Formula  System  Method  Remark  Largest change in C-N bond length on adsorption [Å]
W(NtBu)2(NMe2)2 adsorbed on bare Ti(0001)  coverage 0.64 per nm², intact  r2SCAN+rVV10  partly dissociated, with a bond stretched by over 18%; the slab's magnetism is unchecked; the slab's magnetism is probably much exaggerated; at best metastable, as a reacted form is lower in r2SCAN+rVV10  0.080